Simulation summary

* c-boron phosphide, point defect Ga$_{B}$, N$_{defect}$ = 1E+20 cm-3, zero defect charge: PBEsol (partly with r2SCAN force constants) + T-matrix and Boltzmann transport (remark: the same calculation in r2SCAN missed its lab check) reduction of the lattice thermal conductivity at 300 K 66 %, added thermal resistivity at 300 K 3.9 m K/kW
* 4H-SiC [P63mc], In on C's site, 4H polytype, hexagonal (h) C site, charge +2, 3 unpaired electrons, no free-carrier scattering, 1e20 defects/cm³, averaged over directions: HSE06 (partly with r2SCAN force constants) + T-matrix and Boltzmann transport (remark: the same calculation in r2SCAN missed its lab check on dopants that give free carriers; the defect's scattering is probably a little low; leaves out scattering by the defect's spin or reorientation; from a small supercell, whose images affect the defect strongly) reduction of the lattice thermal conductivity at 300 K 69 %, added thermal resistivity at 300 K 4.7 m K/kW
* zinc-blende indium phosphide [F-43m, no. 216], point defect Cd$_{In}$, -1 charge state, 1 × 10²⁰ defects per cm³, excluding phonon scattering by free carriers: r2SCAN + T-matrix and Boltzmann transport (remark: this method missed its lab check on dopants that give free carriers; the defect's scattering is probably a little low) reduction of the lattice thermal conductivity at 300 K 31 %, added thermal resistivity at 300 K 6.9 m K/kW
* α-alumina [R-3c, no. 167], point defect As$_{Al}$, isotropic average, with 1e20 neutral defects per cm³: PBEsol (partly with r2SCAN force constants) + T-matrix and Boltzmann transport (remark: the same calculation in r2SCAN missed its lab check) reduction of the lattice thermal conductivity at 300 K 23 %, added thermal resistivity at 300 K 8.4 m K/kW
* beta-silicon nitride [P6$_{3}$/m, no. 176], point defect Zn$_{Si}$, -2 charge state, 1 × 10²⁰ defects per cm³, excluding scattering by free carriers, isotropic average: PBEsol (partly with r2SCAN force constants) + T-matrix and Boltzmann transport (remark: the same calculation in r2SCAN missed its lab check on dopants that give free carriers; the defect's scattering is probably a little low; may not be converged in the phonon mesh; this method makes the pure crystal's conductivity far too high; a defect's relative effect may be much too large) reduction of the lattice thermal conductivity at 300 K 60 %
* wurtzite AlN [P63mc], Se on N's site, charge -1, no free-carrier scattering, 1e20 defects/cm³, averaged over directions: HSE06 (partly with r2SCAN force constants) + T-matrix and Boltzmann transport (remark: the same calculation in r2SCAN missed its lab check on dopants that give free carriers; the defect's scattering is probably a little low) reduction of the lattice thermal conductivity at 300 K 66 %, added thermal resistivity at 300 K 5.8 m K/kW
* BN [F-43m], Si on B's site, charge +1, no free-carrier scattering, 1e20 defects/cm³: HSE06 (partly with r2SCAN force constants) + T-matrix and Boltzmann transport (remark: the same calculation in r2SCAN missed its lab check on dopants that give free carriers; the defect's scattering is probably a little low) reduction of the lattice thermal conductivity at 300 K 39 %, added thermal resistivity at 300 K 0.71 m K/kW
* diamond (carbon), point defect Ni$_{i}$, N$_{defect}$ = 1E+20 cm-3, zero defect charge: HSE06 (partly with r2SCAN force constants) + T-matrix and Boltzmann transport (remark: the same calculation in r2SCAN missed its lab check; from a small supercell, whose images affect the defect strongly; rough, as an atom is too loosely held to be harmonic) reduction of the lattice thermal conductivity at 300 K 84 %, added thermal resistivity at 300 K 2.0 m K/kW
* zinc-blende indium arsenide, point defect Sn$_{In}$, +1 charge state, 1 × 10²⁰ defects per cm³, excluding phonon scattering by free carriers: r2SCAN + T-matrix and Boltzmann transport (remark: this method missed its lab check on dopants that give free carriers; the defect's scattering is probably a little low; the host's gap nearly or wholly closes in this functional) reduction of the lattice thermal conductivity at 300 K 8.4 %, added thermal resistivity at 300 K 3.8 m K/kW
* zinc-blende GaP [F-43m], In on Ga's site, neutral, 1e20 defects/cm³: HSE06 (partly with r2SCAN force constants) + T-matrix and Boltzmann transport (remark: the same calculation in r2SCAN missed its lab check) reduction of the lattice thermal conductivity at 300 K 52 %, added thermal resistivity at 300 K 9.5 m K/kW
* MgO (magnesium oxide) [Fm-3m, no. 225], point defect S$_{O}$, N$_{defect}$ = 1E+20 cm-3, zero defect charge: HSE06 (partly with r2SCAN force constants) + T-matrix and Boltzmann transport (remark: the same calculation in r2SCAN missed its lab check) reduction of the lattice thermal conductivity at 300 K 21 %, added thermal resistivity at 300 K 4.9 m K/kW
* diamond cubic silicon [Fd-3m, no. 227], point defect Pb$_{Si}$, N$_{defect}$ = 1E+20 cm-3, zero defect charge: r2SCAN + T-matrix and Boltzmann transport (remark: this method missed its lab check) reduction of the lattice thermal conductivity at 300 K 64 %, added thermal resistivity at 300 K 11 m K/kW
* β-gallium oxide, vacancy on O's site, threefold-coordinated O site with two octahedral Ga neighbors, neutral charge state, defect concentration 1×10²⁰ cm⁻³, directionally averaged: r2SCAN + T-matrix and Boltzmann transport (remark: this method missed its lab check; probably a little high, from the phonon mesh; a lower structure may have been missed; this charge state may not be the stable one) reduction of the lattice thermal conductivity at 300 K 20 %, added thermal resistivity at 300 K 14 m K/kW
* zinc-blende gallium arsenide, point defect Fe$_{Ga}$, 1×10^20 uncharged defects per cm³, each with 5 unpaired electrons: PBEsol (partly with r2SCAN force constants) + T-matrix and Boltzmann transport (remark: the same calculation in r2SCAN missed its lab check; leaves out scattering by the defect's spin or reorientation; the change in the bonds probably reaches beyond the atoms calculated) reduction of the lattice thermal conductivity at 300 K 19 %, added thermal resistivity at 300 K 6.5 m K/kW
* ZnInGaO$_{4}$ (indium gallium zinc oxide) [R3m, no. 160], point defect Zr$_{Zn}$, ordered host, defect charge +2, defect density 1E20/cm³, carrier scattering of phonons omitted, direction-averaged: PBEsol (partly with r2SCAN force constants) + T-matrix and Boltzmann transport (remark: the same calculation in r2SCAN missed its lab check on dopants that give free carriers; the defect's scattering is probably a little low; the real, disordered material conducts heat much less well; probably a little high, from the phonon mesh) reduction of the lattice thermal conductivity at 300 K 11 %, added thermal resistivity at 300 K 5.4 m K/kW
* wurtzite gallium nitride [P6$_{3}$mc, no. 186], point defect F$_{i}$, -1 charge state, 1 × 10²⁰ defects per cm³, excluding scattering by free carriers, isotropic average: HSE06 (partly with r2SCAN force constants) + T-matrix and Boltzmann transport (remark: the same calculation in r2SCAN missed its lab check on dopants that give free carriers; the defect's scattering is probably a little low) reduction of the lattice thermal conductivity at 300 K 30 %, added thermal resistivity at 300 K 1.8 m K/kW
* zinc-blende aluminum phosphide [F-43m, no. 216], point defect C$_{Al}$, +1 charge state, 1 × 10²⁰ defects per cm³, excluding phonon scattering by free carriers: r2SCAN + T-matrix and Boltzmann transport (remark: this method missed its lab check on dopants that give free carriers; the defect's scattering is probably a little low) reduction of the lattice thermal conductivity at 300 K 39 %, added thermal resistivity at 300 K 6.1 m K/kW
* bixbyite indium oxide, point defect Cu$_{i}$, +1 charge state, 1 × 10²⁰ defects per cm³, excluding phonon scattering by free carriers: r2SCAN + T-matrix and Boltzmann transport (remark: this method missed its lab check on dopants that give free carriers; the defect's scattering is probably a little low; rough, as an atom is too loosely held to be harmonic) reduction of the lattice thermal conductivity at 300 K 45 %, added thermal resistivity at 300 K 60 m K/kW
* zinc-blende Ge$_{0.5}$Si$_{0.5}$ [F-43m, no. 216], point defect Mg$_{Ge}$, 1×10²⁰ neutral defects per cm³, each with 2 unpaired electrons, host modeled as ordered: PBEsol (partly with r2SCAN force constants) + T-matrix and Boltzmann transport (remark: the same calculation in r2SCAN missed its lab check; leaves out scattering by the defect's spin or reorientation; the change in the bonds probably reaches beyond the atoms calculated; rough, as its electronic state depends on the k-points; the real, disordered material conducts heat much less well) reduction of the lattice thermal conductivity at 300 K 64 %, added thermal resistivity at 300 K 17 m K/kW
* zinc-blende aluminum arsenide, point defect Cu$_{Al}$, -2 charge state, 1 × 10²⁰ defects per cm³, excluding phonon scattering by free carriers: PBEsol (partly with r2SCAN force constants) + T-matrix and Boltzmann transport (remark: the same calculation in r2SCAN missed its lab check on dopants that give free carriers; the defect's scattering is probably a little low) reduction of the lattice thermal conductivity at 300 K 48 %, added thermal resistivity at 300 K 13 m K/kW
* cubic boron arsenide, point defect P$_{B}$, N$_{defect}$ = 1E+20 cm-3, zero defect charge: PBEsol (partly with r2SCAN force constants) + T-matrix and Boltzmann transport (remark: the same calculation in r2SCAN missed its lab check; rough, as its electronic state depends on the k-points; the force constants are rough) reduction of the lattice thermal conductivity at 300 K 92 %, added thermal resistivity at 300 K 8.9 m K/kW
* tetragonal germanium dioxide, point defect N$_{O}$, -1 charge state, 1 × 10²⁰ defects per cm³, excluding scattering by free carriers, isotropic average: HSE06 (partly with r2SCAN force constants) + T-matrix and Boltzmann transport (remark: the same calculation in r2SCAN missed its lab check on dopants that give free carriers; the defect's scattering is probably a little low) reduction of the lattice thermal conductivity at 300 K 4.1 %, added thermal resistivity at 300 K 0.80 m K/kW